Computed values

Magnesium on the zirconium site in monoclinic zirconium dioxide (P21/c) (charge -2, atom: Zr with 7 O at 1.98 to 2.33 Å, 3.8 Å from the defect) was studied in r²SCAN ΔSCF (remark: such values missed their lab check, which had only other elements), where its binding-energy shift of the Zr 3d photoemission peak from its position in the defect-free material equals -0.50 eV, its initial-state Zr 3d binding-energy shift with respect to the pristine crystal equals -0.52 eV and its ΔEB(Zr 3d) due to final-state effects (vs. the pristine host) equals 0.02 eV. Phosphorus on the silicon site in zircon (ZrSiO4) (charge +1, atom: Zr with 8 O at 2.12 to 2.36 Å, 3.0 Å from the defect) was studied in r²SCAN ΔSCF (remark: such values missed their lab check, which had only other elements), where its binding-energy shift of the Zr 3d photoemission peak from its position in the defect-free material equals 0.43 eV, its initial-state Zr 3d binding-energy shift with respect to the pristine crystal equals 0.44 eV and its ΔEB(Zr 3d) due to final-state effects (vs. the pristine host) equals -0.01 eV. A Zr atom (bonded to 5 O at 2.04 to 2.48 Å; 2.5 Å from the defect's centre; 2.0 Å into the amorphous ZrO2 from the interface) at an O vacancy (charge 0; 3.1 Å into the amorphous ZrO2 from the interface) in a stack of a-ZrO2 on a-Al2O3 was studied in HSE06 ΔSCF (remark: atoms' shifts narrowly missed their lab check; one small model of the interface; includes a wider rearrangement of the stack), where its defect-induced shift in the Zr 3d binding energy of the same atom equals -2.00 eV. Within r²SCAN ΔSCF, tungsten on the hafnium site next to the oxygen self-interstitial in HZO (Pc) (polar orthorhombic phase, Hf and Zr in alternate (001) planes, charge +2, on the O site with 2 Zr at 2.04 to 2.16 Å and 1 Hf at 2.13 Å, atom: Zr with 8 O at 2.09 to 2.32 Å, 2.1 Å from the defect) (remark: such values missed their lab check, which had only other elements) is found to have a binding-energy shift of the Zr 3d photoemission peak from its position in the defect-free material of 0.28 eV, an initial-state Zr 3d binding-energy shift with respect to the pristine crystal of 0.29 eV and a ΔEB(Zr 3d) due to final-state effects (vs. the pristine host) of -0.01 eV. Within PBEsol ΔSCF on HSE06 geometries, a Zr atom (bonded to 1 H at 1.97 Å and 7 O at 2.03 to 2.38 Å; bonded to the added H; 1.0 Å into the orthorhombic Hf0.5Zr0.5O2 from the interface) at interstitial H (charge -1; 1.1 Å into the orthorhombic Hf0.5Zr0.5O2 from the interface) in a stack of o-Hf0.5Zr0.5O2(100) on a-SiO2 (remark: atoms' shifts narrowly missed their lab check; one small model of the interface; the alloy is an ordered stand-in) is found to have a defect-induced shift in the Zr 3d binding energy of the same atom of -0.65 eV, an initial-state Zr 3d binding energy shift relative to the same atom in the defect-free structure of -0.51 eV and a contribution of final-state screening to the zirconium 3d XPS shift compared with the same atom without the defect of -0.14 eV.